{"formula": "SiO2/Si(001) interface with In substituted for Si, modeled with a dimer", "case": "1.69×10¹⁴ per cm²", "xc": "HSE06", "remark": "a nearly equal site gives another shift; includes band bending; an idealized interface; this method failed its lab check", "potential step from the dopant (rise of SiO2's bands against Si's) [eV]": 0.25}